Computed values

Compound & System & Functional & Remark & Segregation energy from a substitutional site in bulk CoSi (negative if bound) [eV] \\
\hline
Mn substituting for Co at the coincidence interface of B20 CoSi(001) with O-terminated α-quartz SiO2(0001) & substituting on the most open Co site, one solute atom per 1.54 nm², matched at 8:7 surface cells, rotated by 0°, SiO2 strained by 2.9% and 1.8% & r2SCAN meta-GGA & not checked against measurements; an idealized interface, with no sites tried inside the SiO2; the partner has distorted; r2SCAN probably overstates its magnetism; the host has moments that may be an artifact; the interface was relaxed in a higher electronic state & -1.13 \\